DFT results

| crystal | symmetry | theory | result | lab value |
|---|---|---|---|---|
| Mg3BeAl3Si2 | P-62m | phonons alone in r2SCAN, at 300 K | electron mean free path λ at 300 K (r2SCAN) 13.1 nm | - |
| Cs2Te | Pnma, No. 62 | r2SCAN+rVV10 | ρ 4.49 g/cc; energy relative to competing phases -163 meV per atom; atomisation energy per atom 2.61 eV per atom | density 4.3 g/cm³ (pycnometric) |